cubic Laves phase ZrNi₂ / PBEsol / density of states within about 0.4 eV of the Fermi level: 1.018 states/eV per atom